DFT results

TiMoS4 in P-6m2, neutral Ti-on-Mo antisite, 24-atom cell by r²SCAN+D3(BJ) => density of states N(E) averaged over approximately E_F ± 0.4 eV 0.361 states/eV per atom